Simulation summary

Calculations on crystalline GaAs (F-43m) containing 6.25 Ca_Ga impurities per hundred Ga sites (1.4×10²¹ cm⁻³) (regularly spaced neutral dopants, constrained to the pristine r2SCAN cell, no SO coupling) with HSE06 on r²SCAN geometries (remark: not checked against measurements) yield a L-valley offset from the conduction band edge in the undoped material of 0.414 eV and a doping-induced shift of the L valley relative to the conduction band edge of -0.041 eV.

With r²SCAN, we obtain for crystalline GaSb (F-43m) containing 6.25 C_Sb impurities per hundred Sb sites (1.1×10²¹ cm⁻³) (periodic dopant array, charge state q = 0, cell fixed to the undoped r2SCAN+rVV10 lattice, no SOC) (remark: not checked against measurements) a L-valley offset from the conduction band edge in the undoped material of 0.195 eV, a doping-induced shift of the L valley relative to the conduction band edge of 0.354 eV, an E_Δ − E_CBM (undoped, valley at k = 0.81 k_X) of 0.559 eV and a change from undoped to doped in the band-edge-referenced energy of the conduction valley 0.81 of the way from the zone centre to X of 0.418 eV.

With LAK on r²SCAN geometries, we obtain for SiGe (F-43m) with O on 1.56% of the Ge sites (3.7×10²⁰ cm⁻³) (ordered alloy, periodic array of neutral dopants, at the undoped r2SCAN lattice, site symmetry mm2, no spin-orbit coupling) (remark: not checked against measurements) a L-valley offset from the conduction band edge in the undoped material of 0.451 eV and a doping-induced shift of the L valley relative to the conduction band edge of 0.036 eV.

With HSE06 on r²SCAN geometries, we obtain for SiGe (F-43m) with S on 1.56% of the Si sites (3.7×10²⁰ cm⁻³) (ordered alloy, periodic array of neutral dopants, at the undoped r2SCAN lattice, site symmetry -43m, no spin-orbit coupling) (remark: not checked against measurements; another form is close in energy, and other methods may prefer it; its carriers are neither clearly free nor bound) a L-valley offset from the conduction band edge in the undoped material of 0.427 eV.